* clean Ru(0001), reaction HfCpCl3 → C5H4Cl3Hf* + H* (by C-H scission; HfCpCl3 = trichloro(cyclopentadienyl)hafnium) at a full inhibitor layer of (dimethylamino)trimethylsilane (bound by SiMe3(NMe2) → SiC5H14N* + ½ H2; 1.9 per nm²), 1.57 nm² surface unit cell: r2SCAN+rVV10 (remark: the inhibitors move aside, over an unknown barrier) Bader charge of the reacting Ru atom at the transition state 0.08 e, Bader charge of the reacting C atom at the transition state -0.35 e, Bader charge of the reacting H atom at the transition state -0.04 e